Calculated properties

Formula  Symmetry  Case  Method  Remark  Work function [eV]
YCu4Zn2  I4/mmm  (101) surface, 3.9 Å film  vdW-DF3-opt1  -  4.7
Sb3Se4  -  neutral Sb vacancy (site 1 of 2) in a sheet, 28-atom cell  BEEF-vdW  doubtful  5.4
orthorhombic ZnHf$_2$C  No. 63  (001)-oriented surface, thickness t = 6.7 Å  r2SCAN+SOC  -  4.0
tetragonal MoV$_8$  No. 139  (100)-oriented surface, thickness t = 8.9 Å  LDA  -  4.0